Computed values

Compound  Case  Theory  Remark  Activation energy from the adsorbed state [eV]  Relative TS energy (separated reactants = 0) [eV]  Energy barrier for the reverse reaction [eV]
α-quartz SiO2 (10-10) slab, vicinal silanol coverage 7.6 nm⁻²  etch step (*O)2SiF2 + H2O(g) → (*O)SiF2(OH) + *OH (H2O breaking the Si-O back bond; once the site has reacted with 1 HF), computational cell spanning 1.31 nm² in the surface plane  HSE06-D3(BJ)//r2SCAN+rVV10  r2SCAN+rVV10 missed its lab check on barriers; a higher saddle may lie on the way  1.34  0.67  1.02